DFT results

| compound | symmetry | case | functional | result |
|---|---|---|---|---|
| Ni3Au3InSn5 | P3m1 | neutral Ni vacancy (site 2 of 3), 36-atom cell | DFT-HSE06 | density of states within about 0.4 eV of the Fermi level 0.354 states/eV per atom |
| LaMnNP | P4/nmm, no. 129 | hafnium dopant on a lanthanum site (Hf_La), sublattice concentration 1/8 | HISS | density of states within about 0.4 eV of the Fermi level 0.134 states/eV per atom; spin polarisation near the Fermi level 32.84 %; net spin moment of the cell 30.57 μB; largest spin moment on one atom 4.073 μB |
| Y3GeTe2 | Immm, no. 71 | - | r2SCAN+SOC | density of states within about 0.4 eV of the Fermi level 0.325 states/eV per atom |
| LaPt2AlSi | P4/nmm, no. 129 | - | v2-sregTM | density of states within about 0.4 eV of the Fermi level 0.670 states/eV per atom |
| Y5SiSe5 | C2/m, no. 12 | - | DFT (LDA) | density of states within about 0.4 eV of the Fermi level 0.218 states/eV per atom |
| Cu2PSe4 | I-42m, no. 121 | tellurium dopant on a selenium site (Te_Se), sublattice concentration 1/20 | BEEF-vdW | density of states within about 0.4 eV of the Fermi level 0.640 states/eV per atom |
| Zr3Pt4Si4 | Immm, no. 71 | - | DFT-HSE06 | density of states within about 0.4 eV of the Fermi level 0.223 states/eV per atom |
| IrAu2Zn5 | C2/m | neutral Au vacancy, 32-atom cell | DFT (LDA) | density of states within about 0.4 eV of the Fermi level 0.295 states/eV per atom |
| Ta2NbW2Mo2 | Amm2, no. 38 | - | DFT-PBEsol | density of states within about 0.4 eV of the Fermi level 0.618 states/eV per atom; shear modulus (Hill average) 100.8 GPa; Young's modulus (Hill average) 267.1 GPa; highest zone-centre vibration of the computed cell 261.6 cm⁻¹; energy of mixing from Ta3W2Mo2 and Nb3W2Mo2 in the Fmmm structure 0.287 meV/atom; Poisson's ratio (Hill average) 0.325 |
| ordered NbWS3.5Te0.5 | P3m1, no. 156 | tantalum dopant on a tungsten site (Ta_W) (site 2 of 2), sublattice concentration 1/6 | r2SCAN+D3(BJ)-ATM | density of states within about 0.4 eV of the Fermi level 0.492 states/eV per atom |
| MgZnScAs2 | P3m1 | - | DFT-HSE06 | density of states within about 0.4 eV of the Fermi level 0.358 states/eV per atom |
| RuO3 | P6_322, no. 182 | chlorine dopant on an oxygen site (Cl_O), sublattice concentration 1/18 | DFT-HSE06 | density of states within about 0.4 eV of the Fermi level 0.360 states/eV per atom |
| SrIrSi | P4/nmm | neutral Sr vacancy, 24-atom cell | BEEF-vdW | density of states within about 0.4 eV of the Fermi level 0.515 states/eV per atom |
| TaW5Mo2 | Pbam, no. 55 | neutral tungsten-on-molybdenum antisite defect (W_Mo), supercell size: 32 atoms | DFT-r2SCAN | density of states within about 0.4 eV of the Fermi level 0.412 states/eV per atom |
| hexagonal VB2 | - | sodium dopant on a vanadium site (Na_V), sublattice concentration 1/8 | WC | density of states within about 0.4 eV of the Fermi level 0.349 states/eV per atom |
| Nb4InC2P | P-6m2, no. 187 | arsenic dopant on a phosphorus site (As_P), sublattice concentration 1/4 | rev-vdW-DF2 | density of states within about 0.4 eV of the Fermi level 0.413 states/eV per atom |
| Mn5FeGe3 | P6_3/mcm, no. 193 | cobalt dopant on a manganese site (Co_Mn) (11-fold site), sublattice concentration 1/20 | DFT-HSE06 | density of states within about 0.4 eV of the Fermi level 0.292 states/eV per atom; spin polarisation near the Fermi level -42.69 %; net spin moment of the cell 75.15 μB; largest spin moment on one atom 3.626 μB |
| AgCu8 | I4/mmm, no. 139 | - | mBEEF | density of states within about 0.4 eV of the Fermi level 0.277 states/eV per atom |
| NbWAlC | P-3m1 | - | DFT (LDA) | density of states within about 0.4 eV of the Fermi level 0.427 states/eV per atom |
| SrMg2Zn2In2 | R-3m, no. 166 | neutral vacancy on the zinc sublattice (V_Zn), supercell size: 49 atoms | DFT (LDA) | density of states within about 0.4 eV of the Fermi level 0.343 states/eV per atom |
| Rh5Pt2 | I4/mmm, no. 139 | neutral vacancy on the rhodium sublattice (V_Rh) (site 2 of 3), supercell size: 35 atoms | HSE12s | density of states within about 0.4 eV of the Fermi level 0.917 states/eV per atom |
| Sn2Ge5 | P-1 | neutral Ge-on-Sn antisite (next to 3 Ge and 1 Sn), 28-atom cell | DFT-r2SCAN | density of states within about 0.4 eV of the Fermi level 0.055 states/eV per atom |
| YAuSi | P63mc | La substituting for Y, 1 in 8 | DFT-PBEsol | density of states within about 0.4 eV of the Fermi level 0.448 states/eV per atom |
| Ti2InGa | P4/mmm | - | BEEF-vdW | density of states within about 0.4 eV of the Fermi level 0.772 states/eV per atom |
| TiTa2Ru6Al3 | P-3m1, no. 164 | tungsten dopant on a tantalum site (W_Ta), 25% W doping | DFT (LDA) | density of states within about 0.4 eV of the Fermi level 0.362 states/eV per atom |
| ordered HfAs0.5P0.5 | P6_3/mmc, no. 194 | - | SOGGA11 | density of states within about 0.4 eV of the Fermi level 0.271 states/eV per atom |
| MnNi6Ga | P4/mmm, no. 123 | iron dopant on a nickel site (Fe_Ni) (next to 4 Mn and 8 Ni), sublattice concentration 1/24 | DFT-r2SCAN | density of states within about 0.4 eV of the Fermi level 0.607 states/eV per atom; spin polarisation near the Fermi level -33.67 %; net spin moment of the cell 28.95 μB; largest spin moment on one atom 3.605 μB |
| VRuCoGa | F-43m | Mo substituting for V, 1 in 8 | DFT-PBEsol | density of states within about 0.4 eV of the Fermi level 0.862 states/eV per atom; spin polarisation near the Fermi level 48.00 %; net spin moment of the cell 8.592 μB; largest spin moment on one atom 0.949 μB |
| Ag2IrF6 | P-31m | - | DFT-r2SCAN | density of states within about 0.4 eV of the Fermi level 0.486 states/eV per atom; spin polarisation near the Fermi level -73.15 %; largest spin moment on one atom 0.531 μB |
| SrAl | Cmcm, no. 63 | - | rMS-RPBEl | density of states within about 0.4 eV of the Fermi level 0.710 states/eV per atom |
| HfMoCN | P31m, no. 157 | tungsten dopant on a molybdenum site (W_Mo) (3-fold site), sublattice concentration 1/9 | DFT-PBEsol | density of states within about 0.4 eV of the Fermi level 0.428 states/eV per atom |
| CoNiCuAl3 | P4mm, no. 99 | - | DFT-r2SCAN | density of states within about 0.4 eV of the Fermi level 0.297 states/eV per atom; spin polarisation near the Fermi level 9.66 %; largest spin moment on one atom 0.678 μB |